Within r2SCAN, the LaAsO4(100) surface (space group I4_1/amd, tetragonal) is found to have a surface energy σ of 0.59 J/m^2.
LiInS2 (space group I4_1/amd, tetragonal) was studied in r2SCAN, where its shear modulus equals 37 GPa and its E equals 91 GPa.
Within HSE06, LiZrNiIn (space group F-43m, cubic) is found to have a magnetic moment of 0.00 μB per atom.
BaW6O12 (space group R-3, rhombohedral) was studied in r2SCAN, where its bulk modulus K equals 122 GPa.
YbNiC2 (space group Amm2) was studied in PBEsol, where its E_f equals -0.29 eV atom⁻¹.
Within r2SCAN, the Co2Ni13(2-10) surface (space group P-1, triclinic) is found to have a workfunction of 4.92 eV.
Within r2SCAN with independent particles and HSE06's gap, Sr3Cu2O6 (space group Cmmm) is found to have a variation of the optical absorption onset with polarisation of 0.52 eV, a high-frequency dielectric constant ε∞ in the independent-particle approximation of 5.13, a theoretical maximum solar cell efficiency for a film 500 nm thick of 15.4 % and an absorption coefficient at 589 nm of 0.00 per μm.
LiBO2 (space group Pca2_1, orthorhombic) was studied in r2SCAN, where its bulk modulus K equals 171 GPa.